Simulation summary

gas-phase dissociative electron attachment e⁻ + PdCp(allyl) → PdCp⁻ (rearranged) + allyl by PBE0-D3(BJ)//ωB97X-D3(BJ) (remark: not checked against measurements) -> thermochemical threshold energy at 0 K 1.64 eV
dissociative electron ionisation of an isolated AlCl3(OH2) molecule giving neutral AlCl2(OH2), Cl⁺ and 2 outgoing electrons by B2GP-PLYP-D3(BJ)//ωB97X-D3(BJ) (remark: not checked against measurements) -> thermochemical threshold energy at 0 K 18.09 eV